Computed values

compound	space group	system	theory	remark	result
ordered CuGa0.5Al0.5O2	P-3m1	-	GW (G0W0@PBE)	-	calculated minimum direct energy gap 3.535 eV
InAuCu	Imma	-	PET-OMat-S (machine-learned potential)	-	GH 27.43 GPa; Young's modulus (Voigt–Reuss–Hill average) 73.91 GPa; VRH Poisson's ratio 0.347; polycrystalline longitudinal sound velocity 3.332 km/s; S-wave velocity of the polycrystalline material 1.613 km/s; Debye temperature (elastic) 199.8 K
Ta5VCr2	I4/mmm	+3% biaxial strain in the (110) plane	HSE06	-	V/N 16.4 Å³/atom
BaScAuTe3	Cmcm	-2.4% biaxial strain in the (001) plane	r²SCAN	-	strain-induced change in total energy 11.26 meV/atom; mean biaxial stress (tension positive) -2.576 GPa
Y4AgLi3Se8	P-3m1	-	PBEsol	-	harmonic mean of the directional hole effective masses 0.335 m_e; GH 26.79 GPa; Young's modulus (Voigt–Reuss–Hill average) 68.01 GPa; elastic modulus C11 101.0 GPa; elastic modulus C12 34.94 GPa
NiCa3N2O	P4/mmm	-	SOGGA	not the ground state	V/N 14.4 Å³/atom
Cu3Cd4	I4/mmm	-	PBEsol	-	V/N 16.2 Å³/atom
CS2	Pnma	-	r2SCAN+D3(BJ)	-	calculated minimum direct energy gap 3.303 eV